Calculated properties

Within MACE-MPA-0 (machine-learned potential), a (010)-oriented C5 Mo4 W1 surface (#38) (thickness t = 14.5 Å) is found to have a surface energy of 3.3 J/m².
a (001)-oriented MnP-type PdSi surface (#62) (thickness t = 6.1 Å) was studied in DFT-PBE, where its work function equals 4.5 eV.